Computed values

| crystal | space group | functional | result |
|---|---|---|---|
| Hg₂CdS₃ | Cmc2₁, no. 36 | r2SCAN+rVV10 | D_calc 6.64 g cm⁻³; energy above the convex hull of competing phases 32 meV/atom; cohesive energy (E_coh) 2.40 eV per atom |
| NaSiBO4 | P1 | r2SCAN meta-GGA | D_calc 2.91 g cm⁻³; energy above the convex hull of competing phases 13 meV/atom; cohesive energy (E_coh) 6.04 eV per atom |
| CaZr₃₅ | P6̄m2, no. 187 | r2SCAN meta-GGA | D_calc 6.29 g cm⁻³; energy above the convex hull of competing phases 42 meV/atom; cohesive energy (E_coh) 5.55 eV per atom; N(E_F) 0.72 per eV per atom |
| Rb₂HI | R3̄m, no. 166 | r2SCAN+rVV10 | D_calc 3.33 g cm⁻³; energy above the convex hull of competing phases 45 meV/atom; cohesive energy (E_coh) 2.31 eV per atom |
| Zr5CN4 | R-3m | DFT-LDA | D_calc 7.40 g cm⁻³; energy above the convex hull of competing phases 17 meV/atom; N(E_F) 0.18 per eV per atom |
| MgBeAl₂Si₂N₆ | P1, no. 1 | r2SCAN meta-GGA | D_calc 3.21 g cm⁻³; energy above the convex hull of competing phases 45 meV/atom; cohesive energy (E_coh) 5.65 eV per atom |
| Ca3WO6 | R3 | r2SCAN meta-GGA | D_calc 5.00 g cm⁻³; cohesive energy (E_coh) 6.16 eV per atom |
| Y₁₆InSi₁₁ | P4̄, no. 81 | r2SCAN meta-GGA | D_calc 4.44 g cm⁻³; energy above the convex hull of competing phases 30 meV/atom; cohesive energy (E_coh) 5.06 eV per atom; N(E_F) 0.29 per eV per atom |
| Mg₂PtGa₃ | Cmcm, no. 63 | r2SCAN meta-GGA | D_calc 7.45 g cm⁻³; energy above the convex hull of competing phases 87 meV/atom; cohesive energy (E_coh) 3.34 eV per atom; N(E_F) 0.25 per eV per atom |
| Li₂Zr₅N₇ | I4/mmm, no. 139 | DFT (PBEsol) | D_calc 5.93 g cm⁻³; energy above the convex hull of competing phases 72 meV/atom; N(E_F) 0.07 per eV per atom |
| NiCuH | P4/nmm, no. 129 | r2SCAN meta-GGA | D_calc 8.54 g cm⁻³; energy above the convex hull of competing phases 3 meV/atom; cohesive energy (E_coh) 3.63 eV per atom; N(E_F) 0.29 per eV per atom |
| IrSnGe | C2/m, no. 12 | r2SCAN meta-GGA | D_calc 11.27 g cm⁻³; cohesive energy (E_coh) 4.98 eV per atom; N(E_F) 0.247 per eV per atom |
| AgZnGaTe₃ | C222₁, no. 20 | r2SCAN+rVV10 | D_calc 5.89 g cm⁻³; energy above the convex hull of competing phases 8 meV/atom; cohesive energy (E_coh) 2.94 eV per atom |
| L12 Cu₃Ag | Pm3̄m, no. 221 | r2SCAN meta-GGA | D_calc 9.58 g cm⁻³; energy above the convex hull of competing phases 101 meV/atom; cohesive energy (E_coh) 3.54 eV per atom; N(E_F) 0.29 per eV per atom |
| Ag₂MgSeI₂ | Cmc2₁, no. 36 | r2SCAN meta-GGA | D_calc 4.90 g cm⁻³; cohesive energy (E_coh) 2.73 eV per atom |
| Ba₄CuScHf₂O₉Te | P4/nmm, no. 129 | r2SCAN meta-GGA | D_calc 7.16 g cm⁻³; cohesive energy (E_coh) 6.32 eV per atom |